| formula | system | theory | remark | ground-state Bader charge of O [e] | Q_Bader of O (final state, incl. core-hole charge) [e] | screening electrons gained by the adsorbate with the core hole (Bader count, which overstates charge transfer) | range (max − min) of O 1s shifts over like atoms in the initial-state approximation [eV] |
|---|---|---|---|---|---|---|---|
| hydroxylated (-111) face of monoclinic-phase HfO2 bearing 2.3 terminal and 2.3 bridging OH groups per square nanometer | O atom (in C12H27HfO3; bonded to C and Hf, and to Hf of the surface; one of 2 alike) of the adsorbed product of the step O-H* + Hf(OtBu)4 → O-Hf(OtBu)3* + tBuOH, coverage 0.76 × 10¹⁴ cm⁻² | r2SCAN on r2SCAN+rVV10 geometries | the product may have lower forms | -1.23 | -0.73 | 0.19 | 0.16 |